First-principles data

When the reaction 2 Ni(CH2CHCH2)Cp(g) + 17/2 [AlH(CH3)2]2(g) → Ni2Al3(s) + 2 Al(CH2CHCH2)(CH3)2(g) + 2 AlCp(g) + 10 Al(CH3)3(g) + 17/2 H2(g) is calculated with r2SCAN+rVV10//rev-vdW-DF2 (remark: this method missed its lab check, putting depositions too far uphill), the reaction energy from total electronic energies is 3.95 eV, the thermodynamic driving force as ΔG of reaction at 200 °C, each gas at 1 bar is -4.78 eV, the thermodynamic driving force as ΔG of reaction at 300 °C, each gas at 1 bar is -6.45 eV and the thermodynamic driving force as ΔG of reaction at 400 °C, each gas at 1 bar is -8.12 eV.

We ran DD-PBE0 on HSE06 geometries on the (La_Zr + V_O) complex in monoclinic O2Zr in P21/c (charge 0, spin 1/2, on the O site with 3 Zr at a mean 2.09 Å, about C1 symmetry, nucleus: O with 4 Zr at 2.15 to 2.33 Å, 2.15 Å from the atom with the most spin) and found that its a_iso(¹⁷O) is -9.37 MHz, its anisotropic part b of the ¹⁷O hyperfine interaction (A∥ = a_iso + 2b) is -4.62 MHz, its ¹⁷O C_Q is 0.50 MHz and its net unpaired spin inside the atomic Voronoi polyhedron is 0.078 electrons.

When an ordered monolayer of the carboxylic acid C11H5F17O2 (R-COOH → RCOO* + ½ H2, R = 1H,1H,2H,2H-perfluorodecyl) on bare Re(0001) (3.81 molecules per nm², 1 per cell) is calculated with rev-vdW-DF2, the total number of gauche linkages in the tails is 0 per cell, the mean number of adsorbate–substrate bonds is 2 per molecule and the mean d(O_mol–Re_surf) is 2.15 Å.

When the etch step (*O)2SiF2 + HF(g) + H2O(g) → (*O)SiF3 + *OH + H2O(g) (HF breaking the Si-O back bond, with H2O as the proton's relay; once the site has reacted with 1 HF) on amorphous SiO2 with 1.4 free OH per nm² (at the Si that starts bonded to F at 1.58, F at 1.58, O at 1.59 and O at 1.61 Å, whose 1.61 Å bond breaks, 1.45 nm² cell) is calculated with HSE06-D3(BJ)//r2SCAN+rVV10 (remark: not checked against measurements; one patch of a glass that a learned potential made; one site of one small amorphous model; the surface is metastable, as it has a lower form), the combined adsorption energy E_ads of both molecules in the pre-reaction complex (negative if favourable) is -1.21 eV and the energy change on forming the adsorbed products from the separated reactants is -1.36 eV.

We ran binary-encounter-Bethe (BEB) theory on G0W0 levels//ωB97X-D3(BJ) on gaseous AsH(NHMe)2 (name: bis(methylamino)arsine) (remark: not checked against measurements) and found that its σ_ion (total, electron impact, 10 eV) is 0.240 Å², its σ_ion (total, electron impact, 12 eV) is 1.12 Å², its σ_ion (total, electron impact, 15 eV) is 2.77 Å², its σ_ion (total, electron impact, 20 eV) is 6.28 Å², its σ_ion (total, electron impact, 30 eV) is 11.3 Å² and its σ_ion (total, electron impact, 50 eV) is 15.2 Å².

When an H atom (neighbours Ga at 1.59 Å (which has 3 O), Zn at 1.72 Å (4 O); nearest O at 2.29 and 2.48 Å) at an O vacancy with one H 4.0 Å away (charge 0; as H on metal; the missing O was bonded to 1 Ga and 3 Zn; the metals nearest to the vacant site are Zn at 1.6 Å, Zn at 1.7 Å, Zn at 1.8 Å, Zn at 3.5 Å and Zn at 3.5 Å) in a-InGaZnO (In:Ga:Zn = 1:3:6) is calculated with HSE06 on r2SCAN geometries (remark: not checked against measurements; a learned potential made the glass; this form is never the stable one in HSE06), the isotropic hyperfine constant A_iso of ¹H is 13.2 MHz, the smallest-magnitude eigenvalue of the ¹H hyperfine matrix is 11.8 MHz, the principal value of A(¹H) with the second-largest magnitude is 12.0 MHz and the ¹H A-tensor principal value (largest by absolute value) is 15.9 MHz.

We ran optB88-vdW//rev-vdW-DF2 on CH3O coadsorbed with EtCp on Ir(211) (EtCp preadsorbed at 1.6 nm⁻²) (slab cell with a surface area of 1.82 nm²) (remark: the same calculation in rev-vdW-DF2 missed its lab check on clean surfaces) and found that its formation energy relative to CH4(g), H2O(g) and H2(g) is 0.25 eV.

We ran HSE on a Ga DB (N_3 back-bonds) with added S, Si3N4 on polar GaN, near-interface (0.6 Å inside GaN from interface 1, Si3N4/GaN on the (0001) Ga face) (remark: one site in one model; the passivant also bonds to other atoms) and found that its net spin moment of the cell at charge -1 is 0.00 Bohr magnetons, its nearest-neighbor distance of the S atom, to Ga, charge state -1 is 2.134 Å and its IAO partial charge on S (charge state -1) is -0.41 e.

We ran r2SCAN+rVV10 on a top Al atom (originally bonded to 6 F) carrying 3 Br (the surface has 3 F fewer) on α-AlF3(01-12) at the hexacoordinated surface site (1.92 nm² slab cell) (remark: a state may be metastable) and found that its Bader charge of the Al atom is 2.54 e, its total net charge on the ligands (Bader) is -2.27 e, its outward relaxation of the Al atom is 0.95 Å, its shortest bond length between the Al atom and the surface is 1.85 Å and its N_b(Al–surface), remaining is 3.

We ran r2SCAN+rVV10//rev-vdW-DF2 on AlCl3F adsorbed on Al-terminated D023-ZrAl3(110) (remark: the same calculation in rev-vdW-DF2 missed its lab check; some starts fell apart, so it may be short-lived) and found that its ΔE_form (ref. Al(s), HCl(g), HF(g), H2(g)) is -7.26 eV.

We ran r2SCAN ΔSCF on r2SCAN+rVV10 geometries on an N atom (in C8H24N4Ta; bonded to 2 C and Ta; N-C 1.44 Å, N-Ta 2.07 Å) of reacted Ta(NMe2)5 (split into C8H24N4Ta (on Ru) and C2H6N (on Ru)) on bare Ru(0001) slab (θ = 0.99 nm⁻²) (remark: not checked against measurements; other products may be lower; the hole is probably overscreened in this small cell; a charge-transfer final state, so the main line may lie higher) and found that its core-level N 1s binding-energy shift (relative to N bonded to 2 C and Ta in gaseous Ta(NMe2)5, a mean over 5 such atoms, after adding the adsorbate-free surface's work function) is 0.13 eV and its final-state (screening) part of the N 1s shift (relative to N bonded to 2 C and Ta in gaseous Ta(NMe2)5, a mean over 5 such atoms, after adding the adsorbate-free surface's work function) is -1.62 eV.

When a Cl atom (in Cl2HSi; bonded to Si) of reacted SiHCl3 (split into Cl2HSi (on Ga and O) and Cl (on Ga)) on bare β-Ga2O3(010) (coverage 0.73 per nm²) is calculated with HSE06 ΔSCF on r2SCAN+rVV10 geometries (remark: its lab check passed, but had no case like this; the surface is metastable, as it has a lower form; other products may be lower), the Cl 2p3/2 binding energy (referenced to the vacuum level of the adsorbate-free surface, calibrated to one measured line) is 206.43 eV.